Simulation summary

We ran r2SCAN on orthorhombic Ba₂P₂Sn (space group Immm) and found that its electronic density of states near the Fermi level (within about 0.2 eV) is 0.196 states/eV per atom.

We ran SCAN on double perovskite CoFeLa₂O₆ (space group R3̄) (remark: doubtful: it includes the strain energy of another functional's geometry) and found that its formation energy per atom is -2.83 eV/atom.

We ran r2SCAN on monoclinic BrCsFeI₂ (space group C2/m) (spins up-up-down) and found that its total magnetic moment per atom is 0.27 Bohr magnetons per atom.

When tetragonal AlZr₄ (space group I4/mmm) is calculated with vdW-DF2 (remark: doubtful: it includes the strain energy of another functional's geometry), the formation energy per atom is -0.13 eV/atom.

When triclinic C₁₈H₁₀F₃NO₆S₄ (space group P1̄) (at 3 GPa) is calculated with rVV10, the longest F–neighbour distance in the first coordination sphere is 1.370 Å and the volumetric change is -12.34 %.

We ran r2SCAN on cubic Mn₈N (space group Fm3̄m) (remark: doubtful; without LO-TO splitting) and found that its ω_max(Γ) is 566 cm⁻¹.

When beta-acetonitrile (C₂H₃N) (+4.5% uniaxial strain along [010], other dimensions held) is calculated with M06, the theoretical band gap Eg is 9.01 eV.

When monoclinic As₂Ga₆N₃Sb (space group Cm) is calculated with r2SCAN, the lattice parameter along the a axis is 12.09 Å, the lattice parameter b is 3.615 Å, the c lattice constant is 10.43 Å, the ρ_calc is 5.866 g cm⁻³, the mean nearest-neighbour distance is 2.099 Å and the β angle of the conventional unit cell is 114.6 deg.

When monoclinic AgAu₇CuSn₂ (space group Cm) is calculated with r2SCAN, the electronic density of states near the Fermi level (within about 0.4 eV) is 0.305 states/eV per atom.

When monoclinic AlInPSb (space group P2₁/m) is calculated with r2SCAN, the cell volume per atom is 23.0 Å3/atom.

When orthorhombic CoIr₂W (space group Cmcm) is calculated with HSE06, the theoretical band gap Eg is 0.00 eV.

When tetragonal Cl₄Li₂Mn (space group I4̄2m) (+2.4% biaxial strain in the (001) plane) is calculated with HSE06, the theoretical band gap Eg is 5.69 eV.